Computed values

Within PBEsol, the (110) surface of NaCl-type SnSe (18.9 Å film) is found to have an E_vac − EF of 4.21 eV. Measurements on SnSe (Pnma) find a work function of 3.9 eV.

The (001) surface of B20 CoGe (P213) (7.0 Å film) was studied in PBE, where its E_vac − EF equals 4.49 eV.

Cl substituting for S in a sheet of HfTiS2Se2 (1 in 12) was studied in PBEsol, where its E_vac − EF equals 5.30 eV.

Within PBEsol, the (101) surface of tetragonal WSi2 (I4/mmm) (11.9 Å film) is found to have an E_vac − EF of 5.08 eV. Measurements on WSi2 (I4/mmm) find a work function of 4.62 eV.

The (111) surface of NiSi2 (Fm-3m) (15.6 Å film) was studied in PBE, where its E_vac − EF equals 4.58 eV. Experimentally, NiSi2 (Fm-3m) has a work function of 5.03 eV.

Within PBE, the (010) surface of Hf3ZrCN (Amm2) (11.3 Å film) is found to have an E_vac − EF of 2.76 eV.

Within PBEsol, the (001) surface of naquite (FeSi) (8.8 Å film) (remark: doubtful) is found to have an E_vac − EF of 4.67 eV.

Within LDA, the (110) surface of HfZrC2 (P4/mmm) (9.2 Å film) is found to have an E_vac − EF of 4.29 eV.

Within PBE, the (111) surface of L12 Fe3Pd (Pm-3m) (6.5 Å film) is found to have an E_vac − EF of 4.72 eV.

The (100) surface of InBi (P4/nmm) (9.9 Å film) was studied in PBEsol, where its E_vac − EF equals 4.03 eV.

Within PBE, the (001) surface of rock salt HfC (Fm-3m) (4.6 Å film) is found to have an E_vac − EF of 2.76 eV. Experiment gives HfC (Fm-3m) a work function of 3.4 eV.

The (010) surface of nisbite (NiSb2) (12.5 Å film) was studied in PBEsol, where its E_vac − EF equals 4.56 eV.

The (10-10) surface of Ba2SrPt3Sb3 (R32) (6.8 Å film) was studied in PBEsol, where its E_vac − EF equals 3.19 eV.

Within PBE, the (110) surface of IrPd (P4/mmm) (7.8 Å film) is found to have an E_vac − EF of 5.24 eV.

Within PBE, a film, in (110) orientation, of Li2GaPTe (about 10 Å thick (on the ordered crystal's own axes), with Ag for the outermost Li) is found to have an E_vac − EF of 4.72 eV.

The (001) surface of HfZrN2 (I41/amd) (4.6 Å film) was studied in PBE, where its E_vac − EF equals 2.76 eV.